Formula	Case	Functional	Remark	Result
α-cristobalite SiO2(101) with 4.9 single silanols per nm²	reaction O-H* + HfCl4 → O-HfCl3* + HCl at a full inhibitor layer of (dimethylamino)trimethylsilane (bound by SiMe3(NMe2) + H* → SiC3H9* + C2H7N; 2.5 per nm²), less one molecule per cell,, 1.63 nm² cell	rev-vdW-DF2//r2SCAN+rVV10	not checked against measurements	overall reaction energy, separated reactants to separated products -0.06 eV
(0001) facet of hexagonal La2O3 bearing 10.0 hydroxyl (OH) groups per square nanometer	reaction O-H* + HfCl4 → O-HfCl3* + HCl at a full inhibitor layer of aniline (bound by aniline + OH* → C6H6N* + H2O; 3.3 per nm²), simulation cell cross-section 1.20 nm²	HSE06-D3(BJ)//r2SCAN+rVV10	not checked against measurements; the slab has a lower form; the surface has many forms, and lower ones may exist	overall reaction energy, separated reactants to separated products 0.80 eV
clean W(110)	reaction Ru(acac)3 → C15H20O6Ru* + H* (by C-H scission; Ru(acac)3 = tris(acetylacetonato)ruthenium), simulation cell cross-section 1.48 nm²	rev-vdW-DF2//r2SCAN+rVV10	not checked against measurements	ΔE_r for forming the adsorbed products from the non-interacting reactants, with the surface annealed -6.12 eV
clean Mo(110)	reaction [C4H11O3Si]H* + MoO2Cl2 → [C4H11O3Si]MoO2Cl* + HCl at a full inhibitor layer of butyltrihydroxysilane (bound by Si(nBu)(OH)3 → SiC4H11O3* + ½ H2; 5.2 per nm²), simulation cell cross-section 1.54 nm²	r2SCAN+rVV10	not checked against measurements; the reference layer relaxed to a lower form	overall reaction energy, separated reactants to separated products -0.14 eV
Si0.5Ge0.5(100)-(2×1) with the dangling bond of each dimer atom saturated by one H	reaction Si-H* + MoO2Cl2 → Si-(MoO2Cl2·H)*, simulation cell cross-section 1.22 nm²	optB88-vdW//r2SCAN+rVV10	not checked against measurements; one random arrangement of the alloy	ΔE_r for forming the adsorbed products from the non-interacting reactants -0.69 eV
amorphous Si3N4 with 4.3 NH2 and 4.3 NH per nm², carrying the product of N-H* + Ru(EtCp)(NC4H4) → N-Ru(EtCp)* + pyrrole	reaction Ru(EtCp)* + H2 → RuH* + EtCpH, simulation cell cross-section 1.16 nm²	r2SCAN+rVV10	not checked against measurements; its edge-sharing tetrahedra may be unusually reactive; one patch of a glass that a learned potential made; the precursor's own reaction is doubtful; the slab has a lower form	ΔE_r for forming the adsorbed products from the non-interacting reactants 0.48 eV; overall reaction energy, separated reactants to separated products 3.06 eV; ΔE_rxn (separated reactants → separated products, surface annealed) 2.76 eV; energy required to desorb the gaseous product 2.58 eV
amorphous HfO2 with 6.7 OH per nm²	reaction O-[C2H6ClSi]* + Hf(NMe2)4 → O-Hf(NMe2)3* + [C2H6ClSi]NMe2 (Hf(NMe2)4 = tetrakis(dimethylamido)hafnium) at a full inhibitor layer of dichlorodimethylsilane (bound by SiMe2Cl2 + H* → SiC2H6Cl* + HCl; 3.3 per nm²), 1.19 nm² cell	r2SCAN+rVV10	not checked against measurements; one patch of a glass that a learned potential made	ΔE_r for forming the adsorbed products from the non-interacting reactants 0.78 eV
O-terminated TiN(111) with 1 ML O on the sites of the next N layer and H on 1/3 of the O atoms	reaction Mo(PhEt)2 → MoC8H10(H)* + C8H10* (addition of the surface's O-H to its PhEt ligand and its Mo, with what it took from the surface in brackets, in which further bonds part too; Mo(PhEt)2 = bis(ethylbenzene)molybdenum), simulation cell cross-section 1.62 nm²	RPBE//r2SCAN+rVV10	not checked against measurements	ΔE_r for forming the adsorbed products from the non-interacting reactants, with the surface annealed 0.68 eV
clean Ru(0001)	reaction [C12H28NSi]* + HfCl4 → Cl* + [C12H28NSi]HfCl3* at a full inhibitor layer of (dimethylamino)dimethyl(octyl)silane (bound by SiMe2(nOct)(NMe2) → SiC12H28N* + ½ H2; 1.9 per nm²), simulation cell cross-section 1.57 nm²	rev-vdW-DF2//r2SCAN+rVV10	not checked against measurements	ΔE_r for forming the adsorbed products from the non-interacting reactants 0.30 eV
clean amorphous Al2O3	reaction Ru(dmbd)(CO)3 → RuC9H10O3* (in which its C bonds to the surface's O; Ru(dmbd)(CO)3 = tricarbonyl(2,3-dimethylbutadiene)ruthenium), simulation cell cross-section 1.11 nm²	ωB97M-V//r2SCAN+rVV10	not checked against measurements; one patch of a glass that a learned potential made	ΔE_r for forming the adsorbed products from the non-interacting reactants -1.36 eV
θ-TaN(0001), with a full layer of NH in the places of the next N	reaction N-H* + MoO2Cl2 → N-MoO2Cl* + HCl, 0.89 nm² cell	RPBE//r2SCAN+rVV10	not checked against measurements; a structure isn't fully relaxed; its electronic state is in doubt	ΔE_r for forming the adsorbed products from the non-interacting reactants -0.04 eV; overall reaction energy, separated reactants to separated products -0.04 eV; energy required to desorb the gaseous product 0.00 eV
clean Cu(111)	reaction Co(CO)3(NO) → Co(CO)3* + NO* at a full inhibitor layer of aniline (bound by aniline → C6H6N* + ½ H2; 5.4 per nm²), less one molecule per cell,, simulation cell cross-section 1.48 nm²	r2SCAN+rVV10	not checked against measurements	ΔE_r for forming the adsorbed products from the non-interacting reactants 0.74 eV
a-Si2N2O with NH2, OH and NH surface densities of 1.7, 3.4 and 3.4 nm⁻²	reaction N-H* + Ru(PhEt)(Et-chd) → N-Ru(Et-chd)(PhEt·H)* (Ru(PhEt)(Et-chd) = (1-ethyl-1,4-cyclohexadiene)(ethylbenzene)ruthenium), simulation cell cross-section 1.18 nm²	rev-vdW-DF2//r2SCAN+rVV10	not checked against measurements; its edge-sharing tetrahedra may be unusually reactive; one patch of a glass that a learned potential made; the slab has a lower form	ΔE_r for forming the adsorbed products from the non-interacting reactants 0.47 eV
silicon (100) surface, 2×1 dimer reconstruction, with one hydrogen atom on each dimer atom	reaction Si-H* + Ru(acac)2(CO)2 → Si-Ru(acac)(CO)2* + Hacac (Ru(acac)2(CO)2 = bis(acetylacetonato)dicarbonylruthenium), simulation cell cross-section 2.36 nm²	ωB97M-V//r2SCAN+rVV10	not checked against measurements	ΔE_r for forming the adsorbed products from the non-interacting reactants -0.83 eV; overall reaction energy, separated reactants to separated products -0.55 eV; energy required to desorb the gaseous product 0.28 eV
disordered RuO2 layer on Ru(0001), with 3.8 OH per nm² (a model of ruthenium's native oxide)	reaction C3H9OSi* + H2O → C3H10OSi + OH* at a full inhibitor layer of (dimethylamino)trimethylsilane (bound by SiMe3(NMe2) + H* → SiC3H9* + C2H7N; 2.5 per nm²), 1.57 nm² cell	optB88-vdW//r2SCAN+rVV10	r2SCAN+rVV10 missed its lab check on layers' densities and losses; a structure isn't fully relaxed; its electronic state is in doubt; one patch of a glass that a learned potential made	ΔE_r for forming the adsorbed products from the non-interacting reactants 0.22 eV; energy required to desorb the gaseous product 0.56 eV
wurtzite CoO(0001) with 5.7 bridging OH per nm² (a model of cobalt's native oxide)	reaction O-[C6H11]* + Hf(NMe2)4 → O-Hf(NMe2)3* + [C6H11]NMe2* (Hf(NMe2)4 = tetrakis(dimethylamido)hafnium) at a full inhibitor layer of 3-hexyne (bound by hexyne + H* → C6H11*; 2.8 per nm²), less one molecule per cell,, 1.40 nm² cell	r2SCAN+rVV10	not checked against measurements	ΔE_r for forming the adsorbed products from the non-interacting reactants -0.79 eV